Task: estimate the DFT-HSE06 result for a neutral Sb vacancy defect (site 5 of 5) in AsGa5InSb5 in P3m1, #156 (36-atom supercell) (remark: doubtful).
Answer: total magnetic moment per cell 0.500 μB and largest local magnetic moment (spin contribution) 0.060 μB

Q: What does DFT-PBEsol give for EuRu2As2 in I4/mmm?
A: The ΔH_f is -0.7 eV atom⁻¹.

Q: What does DFT (LDA) give for a neutral In vacancy defect (12-fold site) in In3MoZr4 in P4/mmm, #123 (32-atom host supercell, chemical potentials taken from the elemental phases) (remark: doubtful: it includes the strain energy of another functional's geometry)?
A: The formation energy E_f is 2.4 eV.

Q: What does optB86b-vdW give for GaAl2P3 in Cmc21?
A: The theoretical E_g is 1.8 eV.

Q: What does DFT-r2SCAN give for a Li-for-Zn substitution in CaZn in R-3m, #166 (1-in-14 replacement)?
A: The lattice parameter a is 4.377 Å, the c-axis length is 21.08 Å, the mean distance between the dopant and its 3 nearest neighbours is 2.579 Å and the ΔV/V (per-atom volumes) is 0.681 %.

Q: What does PET-OMAD-S (machine-learned potential) give for SrAs2S6 in P-31m?
A: The atomic volume is 23 Å³/atom.

Task: estimate the DFT-r2SCAN result for the (010) surface of GaMgZn in C2/m, #12 (d_slab = 8.5 Å).
Answer: specific surface energy 0.9 J m⁻²

Task: estimate the r2SCAN+D3(BJ) result for a neutral Se vacancy defect (3-fold site) in Se4Te3 in C2/m, #12 (35-atom simulation cell, Te-rich chemical potentials) (remark: doubtful: the cells may differ in a second way, such as a distortion that only some of them made, so their differences needn't come from the stated change).
Answer: formation energy E_f 0.4 eV

Q: What does MACE-MPA-0 (machine-learned potential) give for the (11-20) surface of BaCeN2 in P63/mmc (7.3 Å film)?
A: The specific surface energy is 0.5 J m⁻².

Task: estimate the PET-MAD-S 1.6 (machine-learned potential) result for Al2InZr in I-4m2, #119 (remark: without LO-TO splitting).
Answer: ω_max(Γ) 304 cm^-1

Q: What does BEEF-vdW give for the (100) surface of Nb3N in Pnma (13.7 Å film)?
A: The density of states within about 0.2 eV of the Fermi energy is 0.645 states/eV per atom.

Task: estimate the DFT (LDA) result for the (11-20) surface of Ba2SH2 in P-3m1 (8.9 Å film).
Answer: CBM depth below vacuum 2.0 eV